Q: What does HSE06 ΔSCF on r²SCAN+rVV10 geometries give for an F atom (bonded to Si) of intact adsorbed SiF2 on amorphous SiO₂ with 4.1 OH groups/nm² (coverage = 0.69/nm2) (remark: not checked against measurements; one small patch, and a learned potential made the glass; the surface is metastable, as it has a lower form; at best metastable, as a reacted form is lower)?
A: The F 1s binding energy shift relative to F bonded to Si in gas-phase SiF₂ is -1.95 eV.